DFT results

Formula, Case, Theory, Remark, Si 2p binding energy shift with respect to the same atom without the defect [eV]
SiO2 on 4H-SiC(11-20), Si atom (bonded to 3 O at 1.61 to 1.67 Å and 1 Si at 2.37 Å; 1.1 Å from the defect's centre; 2.1 Å into the amorphous SiO2 from the interface) at an O vacancy (charge -2; 2.0 Å into the amorphous SiO2 from the interface) in a stack, HSE06 ΔSCF, atoms' shifts narrowly missed their lab check; one small model of the interface; its carriers may lie in a trap of the stack's own; the defect has rebonded away from its first site; the frozen core made Si's shifts 12% too large in test molecules; not converged with the cell's size, -2.74